Simulation summary

According to SOGGA, a Li atom occupying an Au lattice site in Au1 Ni2 Sn4 (R-3m) (sublattice concentration 1/4) (remark: doubtful: it includes the strain energy of another functional's geometry) has a substitution energy of 0.18 eV. According to r²SCAN, Bi3 Sb1 Te4 Y8 (R-3m) has a lattice constant a of 8.831 Å and a lattice constant c of 21.53 Å. At the GGA-PBEsol level, the (010) surface of Ge6SiC (Cm) (5.6 Å film) shows a density of states within about 0.2 eV of the Fermi level of 0.304 states/eV per atom. At the HSE level, a neutral S vacancy (site 5 of 6) in Cd5Zn3S6Te2 (R3m) (48-atom cell, from the pure elements) (remark: doubtful: it includes the strain energy of another functional's geometry) shows a defect formation energy of 2.67 eV.